| Formula | Case | Theory | Remark | r‡(Si–N) for the reacting atoms [Å] | r‡(Hf–O) for the reacting atoms [Å] | r‡(Si–O) for the reacting atoms [Å] | r‡(Hf–N) for the reacting atoms [Å] |
|---|---|---|---|---|---|---|---|
| bare amorphous HfO₂ surface | reaction O-[C3H9Si]* + Hf(NMe2)4 → O-Hf(NMe2)3* + [C3H9Si]NMe2 (Hf(NMe2)4 = tetrakis(dimethylamido)hafnium) at a full inhibitor layer of (dimethylamino)trimethylsilane (bound by SiMe3(NMe2) → SiC3H9* + C2H6N*; 0.8 per nm²), 1.19 nm² periodic slab model | r2SCAN+rVV10 | one patch of a glass that a learned potential made | 1.88 | 2.35 | 2.11 | 2.49 |